Computed values

Within hybrid DFT (HSE06), the point defect Vac_P in chalcopyrite zinc silicon diphosphide (#122) is found to have an ε(+1/0) − E_v of 0.94 eV, an E_c − ε(+1/0) of 1.05 eV, an ε(0/-1) − E_v of 1.17 eV and an E_c − ε(0/-1) of 0.82 eV.
Within DD-RSH-CAM, the point defect Co_Ba in tetragonal perovskite barium metatitanate (remark: further charges may be stable; By its imaginary polar vibration the perfect crystal would distort at 0 K, and these numbers are for the undistorted form) is found to have an ε(+3/+1) − E_v of 0.69 eV, an E_c − ε(+3/+1) of 3.65 eV, an ε(+1/0) − E_v of 1.17 eV and an E_c − ε(+1/0) of 3.17 eV.
The point defect Vac_La in LHO pyrochlore was studied in r2SCAN with HSE06 band edges, where its no. of unpaired e⁻ (charge +3) equals 0.00, its no. of unpaired e⁻ (charge +2) equals 1, its no. of unpaired e⁻ (charge 0) equals 1, its no. of unpaired e⁻ (charge -1) equals 0.00, its no. of unpaired e⁻ (charge -2) equals 1 and its no. of unpaired e⁻ (charge -3) equals 0.00.
The (101) surface of Al2TeSe4 (I4/m) (ending in Se over Al, Se and Te, from the bulk band edges) was studied in r2SCAN+rVV10, where its EA equals 4.2 eV.
Within hybrid DFT (HSE06), the point defect S_N in γ-tritin tetranitride is found to have an ε(+1/0) − E_v of 1.64 eV and an E_c − ε(+1/0) of 0.00 eV.
Within r2SCAN with HSE06 band edges, Rh vacancy in delafossite CuRhO2 (R-3m) (remark: further charges may be stable) is found to have a no. of unpaired e⁻ (charge +1) of 0.00, a no. of unpaired e⁻ (charge 0) of 3, a no. of unpaired e⁻ (charge -1) of 2, a no. of unpaired e⁻ (charge -2) of 1 and a no. of unpaired e⁻ (charge -3) of 0.00.
Within r2SCAN+rVV10 with HSE06 band edges, interstitial Li in MgTe (F-43m) (in the growth that favours it most) is found to have a charge-state +1 formation energy (E_F at the VB maximum) of -1.73 eV, a charge-state 0 formation energy (E_F at the VB maximum) of 1.55 eV and a charge-state -1 formation energy (E_F at the VB maximum) of 5.16 eV.
Within DFT (r2SCAN), the point defect Vac_Ir⁰ in A15 IrTi₃ (Ir-rich chemical potentials) is found to have an unrelaxed formation energy E_f of 5.49 eV and a total magnetic moment change ΔM of 0.1 Bohr magnetons.